Calculated properties

Formula, Space group, Case, Functional, Remark, Result
bismuth ruthenium oxide (BiRuO3), "R3c, #161", +3% biaxial strain in the (0001) plane, DFT-PBEsol, -, N(E) within ~0.2 eV of EF 0.647 states/eV per atom; E_strain 23.43 meV/atom; mean in-plane stress (negative in compression) 10.57 GPa
MnFe3 intermetallic, "P4/mmm, #123", -2% biaxial strain in the (110) plane, RPBE, -, N(E) within ~0.2 eV of EF 1.082 states/eV per atom; average Fermi velocity 2.717 10⁵ m/s; spin polarization around the Fermi energy 47.51 %; max. atomic spin moment ms 2.184 μ_B; E_strain 6.183 meV/atom; mean in-plane stress (negative in compression) -4.412 GPa
InSb, Pmmn, -1.5% uniaxial strain along [100], DFT-PBE, -, N(E) within ~0.2 eV of EF 0.417 states/eV per atom; average Fermi velocity 10.25 10⁵ m/s
GaAl intermetallic, "C2/m, #12", +3% biaxial strain in the (001) plane, DFT-PBE, "doubtful: the k-mesh, or the interpolation on it, may be too coarse", N(E) within ~0.2 eV of EF 0.374 states/eV per atom
zinc copper silicide (ZnCuSi), "P-62m, #189", on the lattice of ScCuSi, DFT-PBE, -, N(E) within ~0.2 eV of EF 0.414 states/eV per atom
MoSiC2, "P-4m2, #115", +1% biaxial strain in the (001) plane, DFT-PBE, -, N(E) within ~0.2 eV of EF 0.697 states/eV per atom; average Fermi velocity 3.744 10⁵ m/s; E_strain 1.899 meV/atom; mean in-plane stress (negative in compression) 2.591 GPa
palladium telluride (PdTe), "R-3m, #166", -, DFT (LDA), -, N(E) within ~0.2 eV of EF 0.534 states/eV per atom; average Fermi velocity 7.379 10⁵ m/s
Cu2MgSiO4, "P-3m1, #164", -, DFT (LDA), doubtful, N(E) within ~0.2 eV of EF 0.313 states/eV per atom
hafnium zirconium nitride (Hf3ZrN4), "Cmmm, #65", +0.75% biaxial strain in the (001) plane, DFT-PBE, -, N(E) within ~0.2 eV of EF 0.297 states/eV per atom
magnesium cadmium telluride (MgCdTe2), "R-3m, #166", -, LDA (VWN), doubtful, N(E) within ~0.2 eV of EF 0.224 states/eV per atom
chromium titanium niobium nitride (CrTiNbN3), "P3m1, #156", -1% biaxial strain in the (0001) plane, DFT-PBEsol, -, N(E) within ~0.2 eV of EF 0.412 states/eV per atom; spin polarization around the Fermi energy -4.47 %; max. atomic spin moment ms 2.220 μ_B; E_strain 3.278 meV/atom; mean in-plane stress (negative in compression) -5.332 GPa
CuTe, -, "sheet, +1% biaxial strain in its plane", PBE+D3, -, N(E) within ~0.2 eV of EF 0.335 states/eV per atom
ZnCdNF, P3m1, at 5 GPa, DFT-PBE, -, N(E) within ~0.2 eV of EF 0.121 states/eV per atom
Sn2C5Si, P3m1, -, DFT-PBEsol, -, N(E) within ~0.2 eV of EF 0.241 states/eV per atom
niobium ruthenium nitride (Nb3RuN4), "P3m1, #156", -, DFT-r2SCAN, -, N(E) within ~0.2 eV of EF 0.391 states/eV per atom
Ac2ZnSn, Fm-3m, -0.5% biaxial strain in the (001) plane, DFT-PBEsol, -, N(E) within ~0.2 eV of EF 0.874 states/eV per atom; average Fermi velocity 3.716 10⁵ m/s; E_strain 0.206 meV/atom; mean in-plane stress (negative in compression) -0.216 GPa